Calculated properties

Crystal  Case  Method  Remark  Result
Ni(dmap)2 adsorbed on Ni-terminated δ-Ni2Si(100) (axes b < a < c)  dmap: 1-dimethylamino-2-propoxide  rev-vdW-DF2  -  largest C-N bond length inside the adsorbate 1.49 Å
Ge-doped rocksalt Al$_{0.75}$Sc$_{0.25}$N with Ge on 18.8% of cation sites and charge-compensating cation vacancies on 6.25%  stress-free, Al$_{24}$Sc$_{12}$Ge$_9$N$_{48}$ SQS supercell, one configuration  DFT (LDA)  not checked against measurements  a lattice parameter 4.171 Å
FSG (SiOF) with 7 at.% F (modeled as Si$_{36}$F$_8$O$_{68}$)  reaction Si-O + HCl → Si-Cl + H-O of one molecule with one Si-O bond, at one 1.59 Å bond picked as typical, with the attacked Si bonded to 1 F and 3 O, and the leaving O to 2 Si at an angle of 153° to the bond  r²SCAN+rVV10  the glass is a bond-switching model; the attacked bond doesn't fully break  zero-point energy correction to the reaction energy (relative to the free gas and the empty glass) 0.15 eV
H$_2$_ads + Br_ads -> HBr_ads + H_ads on Mo$_3$Si(110) (Si-terminated)  -  RPBE//rev-vdW-DF2  not checked against measurements  ΔE of reaction with adsorbates at infinite separation 1.17 eV
atomic chlorine adsorbed on ruthenium (0001) with silicon preadsorbed at 15.7 atoms/nm²  in-plane cell area 1.02 nm²  RPBE//rev-vdW-DF2  the same calculation in rev-vdW-DF2 missed its lab check on clean surfaces; the layer is metastable  E$_{ad}$ (negative = bound) -2.56 eV; change in E$_{ads}$ with respect to the pristine surface (positive = less strongly bound) 0.84 eV
formation of the PFBr⁺/Br⁻ ion pair in electron collisions with free PFBr$_2$ molecules  -  PBE0-D3(BJ)//ωB97X-D3(BJ)  not checked against measurements  minimum energy thermochemically required for the reaction at 0 K 8.22 eV
gaseous MoO(OH)Br2I  -  ωB97X-D3(BJ)  -  dipole moment 1.95 D
initially bare amorphous InGaZnO$_4$ surface at an adsorbed HBr coverage of 0.9 nm⁻²  surface area of 1.16 nm² per cell  r²SCAN+rVV10  one patch of a glass that a learned potential made  VBM of the upper half of the slab vs. vacuum -6.96 eV; E$_{CBM}$ − E$_{vac}$ for the slab's top half -5.19 eV